Within r2SCAN+rVV10, the band of the antisymmetric Hf-Cl stretch of Cl bonded to Hf and Rh (one mode per cell) at the reacting site after the step HfCl4 → HfCl3* + Cl* on bare rhodium (111) substrate (cell area 1.0 nm²) (remark: not checked against measurements; noisy force constants; the product may have lower forms) is found to have an IR band intensity per simulation cell (electric field along the surface normal) of 0.6 km/mol.
The band of the O-H stretch of OH bonded to Ga (one mode per cell) at the reacting site after the step Ga-O-H* + HfCl4 → Ga-O-HfCl3* + HCl (earlier: GaMe3 binds at O-H and loses Me as CH4, then H2O replaces the grafted group's Me with OH, releasing CH4 (twice)) on α-cristobalite SiO2(101) surface with 4.9 single silanol groups per nm² (cell area 1.6 nm²) was studied in r2SCAN+rVV10 (remark: the product may have lower forms), where its ⟨d⟩ of the stretching bonds equals 0.960 Å and its bond-parallel Cartesian force constant k∥ between the two bonded atoms equals 50.6 eV/Å².
Within r2SCAN ΔSCF, an O atom (neighbours Zn at 1.99 Å (which has 4 O), Zn at 1.99 Å (3 O), Zn at 2.01 Å (4 O), In at 2.29 Å (6 O); 2.37 Å from the defect) at an O vacancy holding two H (charge 0; as two H on metals; the missing O was bonded to 4 Zn; nearest metals Zn at 1.9 Å, Zn at 1.9 Å, Zn at 1.9 Å, Zn at 2.2 Å and Ga at 3.5 Å) in amorphous In-Ga-Zn-O (In:Ga:Zn = 5:1:6) (remark: not checked against measurements; a learned potential made the glass) is found to have a ΔBE(O 1s) relative to the O mean in the defect-free film of 0.41 eV.
Within RPBE on r2SCAN geometries, Ti on Nb's site in NbN (space group P-6m2) (remark: not checked against measurements) is found to have a solution energy of Ti relative to bulk Ti and bulk Nb of -0.56 eV.
Within ωB97M-V/C-PCM//B3LYP-D4, the aqueous-phase reaction of HF, with H3O⁺, on SiH3-H that breaks its Si-H bond (1 M pre-complexed etchant, +3 explicit H2O, direct reaction, no adduct formed) (remark: this method missed its lab check; the change with temperature is unreliable) is found to have a log10(k_Eyring/s⁻¹) per bond at 80 °C with 1 mol/L pre-associated etchant of -4.6.
Within r2SCAN + one-dimensional multiphonon theory with HSE06 coupling, a magnesium-for-gallium substitution paired with a beryllium-for-gallium substitution (Mg_Ga–Be_Ga) in wurtzite gallium nitride (spin magnetic moments of 1 and 0 μB in charge states +1 and 0, respectively) (remark: one charge is never the lowest (negative U); the spin is unsure; one charge would lose its carrier to a band; other routes probably dominate; such values missed their lab check badly, and real capture can be far faster) is found to have a direct MPE electron capture cross section at 300 K (initial charge +1) of 1.1e-19 cm².
Within r2SCAN on r2SCAN+rVV10 geometries, a free-standing (001) film of 6 cation layers cut from monoclinic (P21/c) ZrO2 (2×1 cell, bare, doped with 1 Sn for Zr per 54 Å² cell, dopants in the outermost cation layer) (remark: the same calculation in r2SCAN+rVV10 missed its lab check) is found to have a segregation energy from the film's middle (negative if favorable) of -0.132 eV per Sn.
Y on Al's site next to Y on Al's site in alpha-Al2O3 (space group R-3c) (charge +2, spin 1, about C1 symmetry) was studied in DD-PBE0 on HSE06 geometries, where its combined contribution of all aluminum atoms to the net spin magnetisation equals -0.04 electrons, its combined contribution of all oxygen atoms to the net spin magnetisation equals 2.03 electrons and its combined contribution of all yttrium atoms to the net spin magnetisation equals 0.01 electrons.
Within DD-PBE0 on HSE06 geometries, Cr on Ti's site in tetragonal SrTiO3 (space group I4/mcm) (charge -1, spin 3/2, about C1 symmetry) (remark: some of the distortion may be the host's own; its structure isn't quite that of the measured centre) is found to have a combined contribution of all chromium atoms to the net spin magnetisation of 2.72 electrons, a combined contribution of all oxygen atoms to the net spin magnetisation of 0.17 electrons, a combined contribution of all strontium atoms to the net spin magnetisation of 0.01 electrons and a combined contribution of all titanium atoms to the net spin magnetisation of 0.10 electrons.
an O vacancy with added N near the interface of amorphous Al2O3 on bixbyite In2O3(001) (4.7 Å into the bixbyite In2O3 from interface 1) was studied in DFT-HSE06 (remark: one site in one model; the defect moves or rebonds away from this site; includes a wider rearrangement of the stack; this method missed its lab check), where its ε(+4/+2) above EV of bixbyite In2O3 equals 1.51 eV.
Within DFT-HSE06, a hydrogen interstitial defect paired with a lanthanum-for-zirconium substitution (H_i–La_Zr) in monoclinic zirconia (space group #14) (charge +1, spin 1/2, about C1 symmetry, nucleus: Zr with 7 O at 2.03 to 2.45 Å, 2.06 Å from the atom with the most spin) (remark: a lower, rearranged state exists; the isotropic part is numerically unsure by about 3 MHz; the isotropic part lacks core polarization) is found to have a zirconium-91 principal hyperfine coupling (smallest in magnitude) of 12.8 MHz, a zirconium-91 principal hyperfine coupling (intermediate in magnitude) of 14.4 MHz and a ⁹¹Zr hyperfine interaction tensor eigenvalue of greatest magnitude of 16.2 MHz.
Randomly distributed Ag_Al substitutional defects in nickel monoaluminide (space group #221) (12% of Al sites, equivalent to 6.1 per 100 total lattice sites) was studied in r2SCAN on PBEsol geometries, where its N(EF) equals 0.45 states/(eV atom).